Computed values

crystal  symmetry  case  functional  result
Zr6AuSb2  P-62m  -  r2SCAN meta-GGA  absorption of a small sphere in water (400 to 700 nm) 16 μm²/μm³; absorption of a small sphere in water (700 to 1350 nm) 4.5 μm²/μm³
CaCo4Sn2Ge4  I-42m, #121  -  r2SCAN meta-GGA  states at the Fermi level per eV per atom of its element (Ca 3d) 0.15; states at the Fermi level per eV per atom of its element (Co 3d) 0.69; states at the Fermi level per eV per atom of its element (Sn 5s) 0.015; states at the Fermi level per eV per atom of its element (Sn 5p) 0.25; states at the Fermi level per eV per atom of its element (Ge 4s) 0.023; states at the Fermi level per eV per atom of its element (Ge 4p) 0.14
Cu13Si2  P-1, #2  -  r2SCAN meta-GGA  elastic constant (C45) 28.2 GPa; elastic constant (C46) -1.6 GPa; elastic constant (C56) -0.7 GPa
La2Ir4Ga3Sn  P-4m2  193Ir Mössbauer spectrum  r2SCAN meta-GGA  mean isomer shift against Ir metal 0.40 mm/s